Calculated properties

At the DD-PBE0 on HSE06 geometries level, Ti on Si's site in beta-Si3N4 [P63/m] (charge -1, spin 1/2, about Cs symmetry, nucleus: Si with 4 N at 1.67 to 1.74 Å, 2.99 Å from the atom with the most spin, mean of 2 alike) shows a N↑ − N↓ in the atom's Voronoi cell of 0.007 electrons.